Task: estimate the r²SCAN result for Ag3Bi4S8 in C2/m.
Answer: density of states at the Fermi level with spin-orbit coupling 0.35 per eV per atom

Q: What does r2SCAN shifted to the HSE06 gap give for Ba3Ca3Cr2N8 in P212121?
A: The calculated absorption onset relative to the band gap is 0.06 eV, the threshold energy for direct absorption of 10 per micrometer is 2.91 eV, the direct absorption coefficient at 589 nm is 0.00 per μm and the maximum theoretical PV efficiency for a 0.5-micrometer-thick absorber (direct absorption only) is 8.9 %.

Q: What does r²SCAN give for CaMgGe2S6 in C2/c?
A: The average Bader charge of Ca is 1.54 e, the average Bader charge of Mg is 1.71 e, the average Bader charge of Ge is 1.46 e and the average Bader charge of S is -1.03 e.

Q: What does r²SCAN give for LaRhSi in P4/nmm?
A: The solar absorptance α_s (opaque) is 47 %, the visible light transmittance of a 10 nm film is 29 %, the spectral extent of optical hyperbolicity is 0.00 eV and the average imaginary part of the interband relative permittivity (800–2500 nm) is 35.

Task: estimate the r²SCAN result for AgCoSe2 in C2/m.
Answer: calculated bandgap energy 0.00 eV

Q: What does r²SCAN give for KCu(CO3)F in Pmc2_1?
A: The K_0 is 60 GPa.

Q: What does r2SCAN+rVV10 give for Tl3PbCl5 in P4_1?
A: The valence-band separation E_v1 − E_v2 is 0.00 eV.

Q: What does r²SCAN give for BaRh3Ge2 in Imma?
A: The volume per atom is 18.2 Å³ per atom.

Task: estimate the r2SCAN+rVV10 result for SbOF3 in P-1.
Answer: minimum antimony–fluorine bond distance d_min 1.86 angstrom and minimum antimony–oxygen bond distance d_min 1.90 angstrom

Task: estimate the r²SCAN result for FePdPt4 in P4/mmm.
Answer: magnitude of the Fe spin magnetic moment with spin-orbit coupling 3.33 μB, magnitude of the Pd spin magnetic moment with spin-orbit coupling 0.12 μB and total m_s (with SOC) 4.15 μB per formula unit

Q: What does r2SCAN+rVV10 give for LiTlPuCl6 in P-31c?
A: The minimum lithium–chlorine bond distance d_min is 2.56 angstrom, the minimum plutonium–chlorine bond distance d_min is 2.60 angstrom and the minimum thallium–chlorine bond distance d_min is 3.13 angstrom.

Task: estimate the r2SCAN+rVV10 result for Nb3SBr3Cl4 in P3m1.
Answer: average Bader charge of Nb 1.61 e, average Bader charge of S -0.86 e, average Bader charge of Br -0.47 e and average Bader charge of Cl -0.64 e